Simulation summary

Q: What does ωB97M-V//ωB97X-D3(BJ) give for loss of Cl⁺ from gas-phase NiCl2(AsH3)⁺ leaving neutral NiCl(AsH3) (remark: not checked against measurements; the double hybrid and the other functionals disagree)?
A: The D(0 K) is 6.65 eV.